First-principles data

With rSCAN, we obtain for γ′-WCo3 a density of states within about 0.2 eV of the Fermi level of 0.339 states/eV per atom, a mean Fermi velocity of 3.365 10⁵ m/s, a spin polarisation near the Fermi level of -38.16 % and a largest spin moment on one atom of 0.478 μB.